First-principles data

Compound  Symmetry  Theory  Mean Bader effective charge Q_B of Cu [e]  Mean Bader effective charge Q_B of In [e]  Mean Bader effective charge Q_B of Sb [e]  Mean Bader effective charge Q_B of S [e]
In₄CuSbS₈  R3m, No. 160  DFT-r2SCAN  0.60  1.43  1.31  -0.95